Simulation summary

When Zn on N's site in TiAlN2 in I41/amd (an ordered alloy) is calculated with r²SCAN, the Bader charge on Zn is -1.69 e, the magnetic moment on the Zn atom is 0.0 μ_B, the relaxation volume ΔV_rel is 13.7 Å3, the closest Zn-Ti contact is 2.22 Å and the closest Zn-Al contact is 2.24 Å.
When the second intermediate in the aqueous cleavage of the Zr-O bond of Zr(OH)3-OSi(OH)3 (a cluster model of a silicate of Zr) by HF with H3O⁺ (3 further explicit waters, etchant at 1 mol/L, its parts already together, a path on which the metal first binds the new group; at this point: with the bond whole and a new group other than water on the metal) is calculated with B3LYP-D4/C-PCM, the length of the Zr–O bond to the leaving group is 2.306 Å, the new Zr–F bond length is 1.978 Å and the angle subtended at the central atom by the added group and the leaving group is 89 °.